Ga-Zn-O in the amorphous phase (Ga:Zn at. ratio 1:5), O atom (bonded to 4 Zn; 3.81 Å from the defect) at an O vacancy (charge +2; the missing O was bonded to 1 Ga and 3 Zn; nearest metals Zn at 1.8 Å, Zn at 2.1 Å, Zn at 2.3 Å, Ga at 2.5 Å and Zn at 3.2 Å) by HSE06 on r2SCAN geometries (remark: such values missed their lab check; a learned potential made the glass) -> quadrupole coupling C_Q of ¹⁷O 3.19 MHz
Ga-Zn-O in the amorphous phase (Ga:Zn at. ratio 2:1), O atom (bonded to 1 Ga and 2 Zn; 3.45 Å from the defect) at an O vacancy (charge 0; the missing O was bonded to 2 Ga and 1 Zn; nearest metals Ga at 1.5 Å, Ga at 1.7 Å, Zn at 2.6 Å, Zn at 3.2 Å and Ga at 3.6 Å) by LAK on r2SCAN geometries (remark: such values missed their lab check; a learned potential made the glass) -> quadrupole coupling C_Q of ¹⁷O 4.66 MHz
amorphous InGaZnO4 quenched at 270 K/ps, O atom (bonded to 1 In and 3 Zn; 2.68 Å from the defect) at an O vacancy with one H 2.7 Å away (charge -1; as H on metal; the missing O was bonded to 1 In, 1 Ga and 1 Zn; the metals nearest to the vacant site are In at 1.3 Å, Ga at 1.6 Å, Zn at 2.7 Å, In at 3.1 Å and Ga at 3.4 Å) by HSE06 on r2SCAN geometries (remark: such values missed their lab check; a learned potential made the glass; metals trap two of the electrons, and in HSE06 such forms are almost never as stable as charge +1) -> quadrupole coupling C_Q of ¹⁷O -1.82 MHz
In-Ga-Zn oxide (amorphous, 1:2:1 metal atomic ratio), O atom (bonded to 3 Ga; 3.69 Å from the defect) at interstitial H (charge -1; as a hydroxyl; nearest metals In at 2.6 Å, In at 2.6 Å, Ga at 2.7 Å, Ga at 2.8 Å and Ga at 3.0 Å) by HSE06 on r2SCAN geometries (remark: such values missed their lab check; a learned potential made the glass; metals trap two of the electrons, and in HSE06 such forms are almost never as stable as charge +1; includes a lasting rearrangement of the glass) -> quadrupole coupling C_Q of ¹⁷O 5.46 MHz